crystal; space group; case; functional; remark; result; measured
GeKLaSe4; P21; -; r2SCANh; -; "calculated largest eigenvalue gap in the neighborhood of the Fermi level 2.725 eV; calculated energy separation between the highest filled and lowest empty states 2.725 eV"; -
Bi4Cl3ISe4; Pm; -; DFT (r2SCAN); -; hole conductivity effective mass (directional harmonic mean) 2.025 m₀; -
LiLuS2; R-3m; phosphorus on the sulfur site, site fraction 1/14; DFT (r2SCAN); -; net spin magnetic moment per cell 1 μB; -
Cs2Cd2OSe2; C2/m; (010) surface, 6.5 Å film; DFT (r2SCAN); -; γ_surf 0.39 J/m2; -
FePt6Cu; Fm-3m; neutral Fe vacancy, 32-atom cell, from the pure elements; hybrid DFT (HSE06); "not the ground state; doubtful: it includes the strain energy of another functional's geometry"; E_form 2.72 eV; -
CHfN3Ti3; Pm-3m; -; mBEEF; -; density of electronic states g(E) within roughly 0.4 eV on either side of the Fermi level 0.373 states/eV per atom; -
InGa6As7; I-4m2; Ge substituting for As (site 4 of 4), 1 in 35; r2SCAN+SOC; doubtful: it includes the strain energy of another functional's geometry; energy of substitution 1.36 eV; -
BaNbO8P2; P-3m1; silicon on the phosphorus site, 25% Si substitution; BEEF-vdW; -; density of electronic states g(E) within roughly 0.4 eV on either side of the Fermi level 0.307 states/eV per atom; -
Cd5OS4; I-4m2; -; SevenNet-0 (machine-learned potential); -; minimum optical phonon frequency ω_min at the Γ point (imaginary modes negative) 36.95 1/cm; -
C2Ge2TiV3; P3m1; arsenic on the germanium site (6-fold site), site fraction 1/8; r2SCAN-L; -; density of electronic states g(E) within roughly 0.4 eV on either side of the Fermi level 0.580 states/eV per atom; -
SSe2Sr3; Immm; -; GW (G0W0 from r2SCAN); -; calculated band gap 3.67 eV; -
CaO8P2Zr; C2/m; -; DFT-PBEsol; -; heat of formation -2.90 eV atom⁻¹; -
ordered Rb0.5Li0.5Cl; Cmcm; selenium on the chlorine site (4-fold site), site fraction 1/24; hybrid DFT (HSE06); -; "unit-cell parameter a 4.179 angstrom; unit-cell parameter b 14.50 angstrom; lattice parameter c 7.287 angstrom; mean distance between the dopant and its 2 nearest neighbours 2.592 angstrom; relative variation of the volume per atom 1.112 %"; -
WPt5; Cmmm; neutral W vacancy, 36-atom cell; DFT-PBEsol; -; density of electronic states g(E) within roughly 0.4 eV on either side of the Fermi level 0.908 states/eV per atom; -
Be2CaN2(100) surface; I4/mcm; 5.5 Å thick; DFT (r2SCAN); -; calculated lowest direct bandgap 2.159 eV; -
HfN3Y2; P-3m1; tantalum on the hafnium site, site fraction 1/4; HISS; -; density of electronic states g(E) within roughly 0.4 eV on either side of the Fermi level 0.177 states/eV per atom; -
As4Hf2Ni2Pd2Zr; Fmm2; -; EV93; -; calculated band gap 0.37 eV; -
Tl2GeS3; P-1; -; DD-r2SCANH; -; "calculated largest eigenvalue gap in the neighborhood of the Fermi level 2.463 eV; calculated energy separation between the highest filled and lowest empty states 2.463 eV"; band gap 2.3 eV
Sc5Bi; Cmmm; (010) surface, 20.9 Å film; DFT (r2SCAN); -; γ_surf 1.50 J/m2; -
CoNi3Pt2(11-20) surface; P3m1; 7.9 Å thick; DFT-PBEsol; -; "⟨dNN⟩ 2.434 angstrom; distance between the top and bottom atomic planes of the slab 6.695 angstrom; shortest interatomic distance d_min 2.319 angstrom"; -
germanium(IV) selenide; I-42d; palladium on the germanium site, site fraction 1/16; DFT (r2SCAN); -; "net spin magnetic moment per cell 2 μB; largest local magnetic moment (spin contribution) 0.472 μB"; -
Ca2AgCu3P4; P-4m2; -; MACE-MPA-0 (machine-learned potential); -; bulk modulus K 81 GPa; -
AgAlBr3Cl; P1; -; hybrid DFT (HSE06); doubtful: the cell may not be fully relaxed; V/N 34.8 Å³/atom; -
Co4Cu3Ru; Pmmm; -; DFT (r2SCAN); -; "density of electronic states g(E) within roughly 0.4 eV on either side of the Fermi level 0.607 states/eV per atom; spin polarization near the Fermi level -46.28 %; largest local magnetic moment (spin contribution) 1.994 μB"; -
tetragonal zircon bismuth orthovanadate; I41/amd; -; DD-r2SCANH; -; "calculated largest eigenvalue gap in the neighborhood of the Fermi level 4.171 eV; calculated energy separation between the highest filled and lowest empty states 4.171 eV"; -
As4In6NP; C2; neutral phosphorus on the arsenic site (site 2 of 4), supercell of 36 atoms; DFT (r2SCAN); -; "mean outward relaxation of the nearest neighbours around the defect -0.058 angstrom; max. displacement of host atoms 0.074 angstrom"; -
GeSSe3Sn; P3m1; -; rVV10; doubtful: it relaxed to a cell whose proportions differ from the given one's by over 8%; "elastic modulus C33 29.73 GPa; elastic modulus C44 5.87 GPa; Hill-averaged Poisson ratio 0.349"; -
InSbTe2(11-20) surface; R3m; 6.4 Å thick; MGGAC; doubtful; WF 4.42 eV; -
BiLuO4; P2/c; -; hybrid DFT (HSE06); doubtful; calculated lowest direct bandgap 2.368 eV; -
rubidium polyphosphate(001) surface; P21/c; 12.0 Å thick; DFT-PBEsol; -; valence band maximum below the vacuum level 6.26 eV; -
Mg4NiSc5(110) surface; P4/mmm; 9.0 Å thick; DFT-PBEsol; -; magnetization M 0.03 μB/atom; -
NTi3Zn; P63/mmc; -; OFR2; -; density of electronic states g(E) within roughly 0.2 eV on either side of the Fermi level 0.395 states/eV per atom; -